Simulation summary

| Compound | Space group | Case | Theory | Remark | Result |
|---|---|---|---|---|---|
| Mg2ZnHg3Se3Te3 | Cm | - | PET-MAD-S 1.6 (machine-learned potential) | - | minimum optical phonon frequency ω_min at the Γ point (imaginary modes negative) 26.94 cm^-1 |
| Cu₂K₂SSe | Amm2, No. 38 | - | r2SCAN meta-GGA | - | minimum optical phonon frequency ω_min at the Γ point (imaginary modes negative) 34.75 cm^-1; orientationally averaged electronic relative permittivity εr,∞ 4.269; isotropically averaged refractive index n(λ → ∞) 2.066 |
| K2NiF4-type O₄Sr₂V | - | - | DFT (PBEsol) | - | minimum optical phonon frequency ω_min at the Γ point (imaginary modes negative) 123.7 cm^-1 |
| CsCl-type AlPd | - | +2.4% (001) biaxial strain | SG4 | doubtful: the k-mesh, or the interpolation on it, may be too coarse | minimum optical phonon frequency ω_min at the Γ point (imaginary modes negative) 228.9 cm^-1 |